DFT results

hexagonal rubidium magnesium trifluoride in #194 by r2SCAN+rVV10 → V/N 13.7 A^3/atom